Computed values

According to rev-vdW-DF2, the band of the torsion of OH bonded to Si (one mode per cell) at the reacting site after the step O-SiH3* + H2O → O-SiH2(OH)* + H2 (earlier: SiH3(NiPr2) binds at O-H and loses NiPr2 as HNiPr2) on SiO2(101) (α-cristobalite, 4.9 single silanols/nm²) (1.6 nm² surface cell) (remark: such values missed their lab check in r2SCAN+rVV10; the product may have lower forms; less sure, as it couples to atoms that were held) has a harm. freq. of 604 cm⁻¹. At the r2SCAN+rVV10 level, the band of the rock of CH3 bonded to C (mixed with the rock of CH3 bonded to N; C-C stretch of CH3 bonded to C; the highest in wavenumber of 3 such; 4 modes per cell) at the reacting site after the step O-H* + Hf(NEtMe)4 → O-Hf(NEtMe)3* + HNEtMe on dimerized Si(100)-(2×1) slab with one Si–OH and one Si–H bond per dimer (all Si–OH on the same side of the row) (1.2 nm² surface cell) (remark: the product may have lower forms) shows an ω_harm (intensity-weighted mean) of 1089 cm⁻¹ and a harmonic freq. (deuterated, H → D) of 886 cm⁻¹.